At the LDA level, ZnAlPS (R3m) shows an E_form of -0.77 eV per atom.
According to RPBE, WMo₇N₈ (P3m1) (remark: doubtful: it includes the strain energy of another functional's geometry) has an E_form of -0.20 eV per atom.
According to r2SCAN, PbSnF₂I₂ (P4mm) has an E_form of -1.63 eV per atom.
At the r²SCAN+D4 level, Ga4Se3S (P3m1) shows an E_form of -0.71 eV per atom.